Computed values

- adsorbate-free Co(0001), surface Co atom (bonded to 9 Co, and to F and Cl of the adsorbate; 0.2 Å above the adsorbate-free surface's top heavy atom) beside reacted ClF3 (split into Cl (on Co) and 3 × F (on Co)), coverage 1.19 per nm²: RPBE ΔSCF on r2SCAN+rVV10 geometries (remark: its lab check passed, but had no case like this; its calibration, in a metal, may not carry over; other products may be lower; about the mean of a spin-split line) Co 2p3/2 core-level binding energy relative to EF (calibrated against one experimental peak) 778.07 eV
- bare CoSi2(111) slab whose topmost trilayer is Si–Co–Si, surface Co atom (bonded to 7 Si, and to Se of the adsorbate; 0.4 Å below the adsorbate-free surface's top heavy atom) beside intact adsorbed H2Se, coverage 0.91 per nm²: r2SCAN ΔSCF on r2SCAN+rVV10 geometries (remark: its lab check passed, but had no case like this; its calibration, in a metal, may not carry over; at best metastable, as a reacted form is lower) Co 2p3/2 core-level binding energy relative to EF (calibrated against one experimental peak) 778.35 eV